First-principles data

Compound, System, Theory, Remark, Result
the reaction AlCpI2* → AlCpI* + I* on Al/Ir-terminated IrAl(110), -, rev-vdW-DF2, this method puts whole depositions too far uphill, reaction energy (each species adsorbed separately) -0.44 eV
CH3C* → CH3* + C* on Cu(111), -, RPBE//rev-vdW-DF2, not checked against measurements, reaction energy (each species adsorbed separately) 2.10 eV
the reaction SiBrI2* → SiI2* + Br* on Si-terminated tetragonal MoSi2(112), -, optB88-vdW//rev-vdW-DF2, not checked against measurements; a pose with a barely broken bond is lower, reaction energy (each species adsorbed separately) -0.39 eV
CH3OH* → CH2OH* + H* on Mo(110) precovered with 6.2 Br/nm², 1.12 nm² cell, r2SCAN+rVV10//rev-vdW-DF2, not checked against measurements, reaction energy (each species adsorbed separately) -0.07 eV
CHCHCHCHCHO(ads) → CHCHCHCHCO(ads) + H(ads) on the Co(0001) surface, -, optB88-vdW//rev-vdW-DF2, not checked against measurements, reaction energy (each species adsorbed separately) -0.18 eV
dissociation of adsorbed SiH2CH3 into SiHCH3* and H* on Si-terminated Mo5Si3(110), -, rev-vdW-DF2, not checked against measurements, reaction energy (each species adsorbed separately) -0.06 eV
the reaction Ru(CH2CHCHCH2)(PhEt)* + O* → Ru(PhEt)* + CH2CHCHCH2O* on Ru(0001), PhEt: ethylbenzene, r2SCAN+rVV10//rev-vdW-DF2, this method puts whole depositions too far uphill, reaction energy (each species adsorbed separately) 0.26 eV
amorphous SiO2 with 4.1×10¹⁴ OH/cm², "reaction O-[C3H9Si]* + HfI4 → O-HfI3* + [C3H9Si]I at a full inhibitor layer of (dimethylamino)trimethylsilane (bound by SiMe3(NMe2) + H* → SiC3H9* + C2H7N; 2.8 per nm²), less one molecule per cell,, 1.45 nm² cell", ωB97M-V//r2SCAN+rVV10, not checked against measurements; one patch of a glass that a learned potential made; the slab has a lower form, reaction energy (from the separated reactants to the adsorbed products) -0.54 eV; reaction energy (from the separated reactants to the separated products) -0.53 eV
amorphous TiO2 with 4.1×10¹⁴ OH/cm², "reaction O-H* + Hf(NMe2)4 → O-Hf(NMe2)3* + HNMe2 (Hf(NMe2)4 = tetrakis(dimethylamido)hafnium) at a full inhibitor layer of butanethiol (bound by BuSH + OH* → C4H9S* + H2O; 2.7 per nm²), 1.46 nm² cell", optB88-vdW//r2SCAN+rVV10, "not checked against measurements; a surface atom is drawn up, over an unknown barrier; one patch of a glass that a learned potential made", reaction energy (from the separated reactants to the adsorbed products) -2.15 eV; reaction energy (from the separated reactants to the separated products) -1.22 eV
CH3C(O)O(ads) → CH2C(O)O(ads) + H(ads) on the Rh(211) surface, -, RPBE//rev-vdW-DF2, not checked against measurements, reaction energy (each species adsorbed separately) 0.92 eV
the reaction CH3Cl* → CH3* + Cl* on Si-terminated tetragonal WSi2(112), -, r2SCAN+rVV10//rev-vdW-DF2, not checked against measurements, reaction energy (each species adsorbed separately) -2.71 eV
amorphous HfO2 with 6.7×10¹⁴ OH/cm², "reaction [CH3O3S]* + Hf(NMe2)4 → NMe2* + [CH3O3S]Hf(NMe2)3* (Hf(NMe2)4 = tetrakis(dimethylamido)hafnium) at a full inhibitor layer of methanesulfonic acid (bound by MeSO3H + OH* → CH3SO3* + H2O; 4.2 per nm²), 1.19 nm² cell", ωB97M-V//r2SCAN+rVV10, not checked against measurements; in the adsorbed product the ligand only bridges to the surface; one patch of a glass that a learned potential made, reaction energy (from the separated reactants to the adsorbed products) 0.45 eV
SiHOH_ads → SiOH_ads + H_ads step on the Ru/Si-terminated surface of CsCl-type RuSi(110), -, rev-vdW-DF2, not checked against measurements, reaction energy (each species adsorbed separately) -0.07 eV
"otherwise H-covered Si(001)-2×1, strained by +3.0% in its plane", "reaction Cl* + H* → HCl(g) (recombinative desorption; both atoms leave one Si atom) with both atoms from the first of two neighbouring top atoms that aren't dimerised (SiH-Cl and SiH-H), 2.51 nm² cell", rev-vdW-DF2//r2SCAN+rVV10, not checked against measurements, "reaction energy (to the separated products) 2.33 eV; reaction energy (to the adsorbed products, before desorption) 2.05 eV; desorption energy of the gaseous product 0.28 eV"
"hydroxylated wurtzite ZnO(0001), with 5.6 bridging OH per nm²", "reaction aniline → NHPh* + H* (by N-H scission), 1.08 nm² cell", HSE06-D3(BJ)//r2SCAN+rVV10, not checked against measurements; the polar slab has an unscreened field, reaction energy (from the separated reactants to the adsorbed products) -1.37 eV
reaction Mo(N(CH3)2)4(NH3)* → Mo(HN(CH3)2)(N(CH3)2)3(NH2)* on Mo/N-terminated β-Mo2N(001), -, r2SCAN+rVV10//rev-vdW-DF2, this method puts whole depositions too far uphill; may include the slab's own magnetism, reaction energy (each species adsorbed separately) -1.17 eV
the reaction cyclo[CCHCHCHCH]* → CHCHCHCHC* on Si-terminated TiSi(210) (axes b < c < a), -, RPBE//rev-vdW-DF2, not checked against measurements, reaction energy (each species adsorbed separately) 0.53 eV
O2* dissociation into 2 O* on the Al/Rh-terminated RhAl(110) surface, -, RPBE//rev-vdW-DF2, not checked against measurements, reaction energy (each species adsorbed separately) -4.28 eV
CH3(ads) → CH2(ads) + H(ads) on the Ir(211) surface, -, rev-vdW-DF2, not checked against measurements, reaction energy (each species adsorbed separately) -0.44 eV
"native cobalt oxide, modelled as wurtzite CoO(0001) with 5.7 bridging OH/nm²", "reaction [C6H5N]H* + MoCl5 → [C6H5N]MoCl4* + HCl at a full inhibitor layer of aniline (bound by aniline + OH* → C6H6N* + H2O; 3.6 per nm²), 1.40 nm² cell", r2SCAN+rVV10, not checked against measurements; the separated products may be too high, reaction energy (from the separated reactants to the separated products) -0.10 eV
"bare tetragonal SrTiO3(001), TiO2-ended", "etch step *OH + *OH → *O + H2O(g) (H2O forming from OH and a neighbouring OH; once the site has reacted with 2 HF), 1.21 nm² cell", rev-vdW-DF2//r2SCAN+rVV10, not checked against measurements; the initial surface may have a lower form, "reaction energy (to the separated products) 1.09 eV; reaction energy (to the adsorbed products, before desorption) 0.68 eV"
W(110) (clean surface), "reaction MoO2Cl2 → MoOCl2* + O* at a full inhibitor layer of butylphosphonic acid (bound by BuPO3H2 → PC4H10O3* + ½ H2; 5.4 per nm²), 1.48 nm² cell", rev-vdW-DF2//r2SCAN+rVV10, "not checked against measurements; other bonds change too; the inhibitors move aside, over an unknown barrier", reaction energy (from the separated reactants to the adsorbed products) -0.66 eV
(0001) face of 4H-SiC with a single OH on every outermost silicon, "reaction O-H* + Ru(tmm)(CO)3 → O-Ru(CO)3(tmm·H)* (Ru(tmm)(CO)3 = tricarbonyl(trimethylenemethane)ruthenium), 0.98 nm² cell", optB88-vdW//r2SCAN+rVV10, not checked against measurements; on the hexagonally stacked one of this polytype's two terraces, "reaction energy (from the separated reactants to the adsorbed products, with the surface annealed) 0.48 eV"
SiI2N(C(CH3)(NCH3))(CH3)* → Me-amd* + SiI2* on the Si-terminated CoSi2(111) surface, "Me-amd: N,N'-dimethylacetamidinate", rev-vdW-DF2, not checked against measurements, reaction energy (each species adsorbed separately) 0.21 eV
reaction TaCp2* → Ta(Cp)* + (Cp)* on Si-terminated TaSi2(10-12), -, r2SCAN+rVV10//rev-vdW-DF2, this method puts whole depositions too far uphill, reaction energy (each species adsorbed separately) -1.27 eV
CH3CH2CH2(ads) → CH3CH2CH(ads) + H(ads) on the Ni(111) surface, -, rev-vdW-DF2, not checked against measurements, reaction energy (each species adsorbed separately) -0.28 eV
formation of AlI2* and CH3CH(CH2)CH3* from Al(CH3CH(CH2)CH3)I2* on the Al-terminated γ-TiAl(110) slab, -, rev-vdW-DF2, this method puts whole depositions too far uphill, reaction energy (each species adsorbed separately) 0.12 eV
dissociation of adsorbed BBB into B2* and B* on Si-terminated NbSi2(10-12), -, optB88-vdW//rev-vdW-DF2, not checked against measurements; the surface itself rearranges, reaction energy (each species adsorbed separately) -0.19 eV
amorphous SiBCN containing 8 atomic percent hydrogen (modeled as Si28B24N54C8H10), "reaction Si-C + HF → Si-F + H-C of one molecule with one Si-C bond, at one 1.9 Å bond picked for a low transition state, with the attacked Si bonded to 3 N and 1 C, and the leaving C to 2 B and 2 Si at angles of 91°, 109° and 118° to the bond", PBE0-D3(BJ) on r2SCAN+rVV10 geometries, the same calculation in r2SCAN+rVV10 missed its lab check on reaction energies; the glass is a bond-switching model; this glass's gap and easiest reactions may be those of defects; the molecule splits at another bond first; the attacked bond doesn't fully break, "reaction energy (from the free gas and the empty glass, negative if favourable) 0.11 eV"
decomposition of adsorbed NH to adsorbed atomic H and N on silicon-terminated PtSi(011) (b < a < c axis convention), -, RPBE//rev-vdW-DF2, not checked against measurements; the surface itself rearranges, reaction energy (each species adsorbed separately) 0.60 eV
amorphous Si3N4 with 4.3 NH2 and 4.3 NH per nm², "reaction N-H* + Ru(PhEt)(Et-chd) → N-Ru(Et-chd)(PhEt·H)* (Ru(PhEt)(Et-chd) = (1-ethyl-1,4-cyclohexadiene)(ethylbenzene)ruthenium), 1.16 nm² cell", r2SCAN+rVV10, not checked against measurements; its edge-sharing tetrahedra may be unusually reactive; one patch of a glass that a learned potential made; the reference surface relaxed to a lower form; the slab has a lower form, reaction energy (from the separated reactants to the adsorbed products) 0.20 eV
CHOH* dissociation to COH* + H* on the TiN(100) surface exposing both N and Ti, -, rev-vdW-DF2, not checked against measurements, reaction energy (each species adsorbed separately) 1.08 eV